First-principles data

We ran r²SCAN on Na₃(SeO₄)F [No. 215] and found that its per-atom electron population of the occupied Se(4p) states is 1.4, its selenium 4p band centre (filled states only, valence band top at zero) is -4.75 eV, its per-atom electron population of the occupied O(2p) states is 5.0, its oxygen 2p band centre (filled states only, valence band top at zero) is -1.66 eV, its per-atom electron population of the occupied F(2p) states is 5.8 and its fluorine 2p band centre (filled states only, valence band top at zero) is -0.27 eV.
We ran r²SCAN on AgSn₂ [No. 140] and found that its per-atom electron population of the occupied Ag(4d) states is 9.8, its occupied Ag 4d band centre relative to E_F is -5.38 eV, its per-atom electron population of the occupied Sn(5s) states is 1.7, its occupied Sn 5s band centre relative to E_F is -6.76 eV, its per-atom electron population of the occupied Sn(5p) states is 2.5 and its occupied Sn 5p band centre relative to E_F is -3.25 eV.
We ran r²SCAN on La₃TaO₇ [No. 2] and found that its elastic modulus c24 is 4.6 GPa, its elastic modulus c25 is -7.4 GPa, its elastic modulus c26 is 10.4 GPa, its elastic modulus c34 is 21.4 GPa, its elastic modulus c35 is 0.9 GPa and its elastic modulus c36 is 1.0 GPa.
We ran r²SCAN on Ta₅Ru₄Rh [No. 123] and found that its plasma frequency is 5.00 eV, its Fermi-surface rms average of v_F is 4.43 ×10⁵ m/s, its electrical resistivity times electron MFP is 9.59 ×10⁻¹⁶ Ω m², its min. plasma freq. is 4.13 eV, its Drude plasma energy (maximum over directions) is 5.38 eV and its resistivity scaling figure of merit ρλ for the best axis is 8.69 ×10⁻¹⁶ Ω m².